DFT results

formula; space group; functional; remark; net magnetic moment [μB per atom]
Cu2Mg2O3; Pm, #6; r2SCAN meta-GGA; -; 0.0
thulium(III) sulfide; Pnma, #62; r²SCANh; 4f moments left out; 0.0
Rh5As4P; Pnma; r²SCAN+rVV10; -; 0.0
NiRhSe4; P21/c, #14; r2SCAN meta-GGA; -; 0.0
Nb2MnBe2Al; Cmcm; r2SCAN meta-GGA; -; 0.0
cobalt monosilicide; P21/c, #14; r2SCAN meta-GGA; -; 0.0
Sn5Si; R-3m; r2SCAN meta-GGA; -; 0.0
In3N; P-3m1; r2SCAN meta-GGA; -; 0.0
Ti2V5Al; P4/mmm, #123; DFT (PBEsol); -; 0.0
AgCoBr3; R3c, #161; r²SCAN+rVV10; -; 0.0
LaRuF7; P21/c, #14; r²SCAN+rVV10; the magnetic order is undecided; 0.2
SrAgAs; P63/mmc, #194; r²SCAN+rVV10; -; 0.0